First-principles data

Task: estimate the PBEsol result for wurtzite AlN:Mg,Zr (25 cation% Mg, 25 cation% Zr, substituted only in every second basal plane) (stress-free, Al24Mg12Zr12N48 cell) (remark: the same calculation in r2SCAN+rVV10 missed its lab check).
Answer: optical dielectric constant normal to the c-axis 5.94 and εzz^∞ (z ∥ c) 6.17